First-principles data

crystal, space group, case, theory, enthalpy of formation [eV atom⁻¹]
ZnB4Sb3, P1, -, r2SCAN+rVV10, 0.02
orthorhombic Al2RuO5, "Pnnm, #58", -, DFT (r2SCAN), -2.39
rhombohedral Mn3PdF8, "R-3, #148", -, r2SCAN+U, -2.57
rhombohedral TiCo2Be, "R-3m, #166", -, DFT (r2SCAN), -0.22
hexagonal NiPdGe, "P-62m, #189", -, DFT (r2SCAN), -0.40
monoclinic WOSe, "P21/m, #11", -, r2SCAN+rVV10, -1.22
trigonal Pd2Se3, "P-31m, #162", non-spin-polarized, r2SCAN+rVV10, -0.29
CsAuI4O12, P-1, -, r2SCANh, -0.41
hexagonal HfMnZn2, "P63/mmc, #194", -, DFT (r2SCAN), -0.23
Rh2ZrS5, P-1, -, r2SCAN+rVV10, -0.98
Hf4PtSi5, C2/m, -, DFT (r2SCAN), -0.80
orthorhombic Na2FePdF7, "Imma, #74", -, r2SCAN+U, -2.44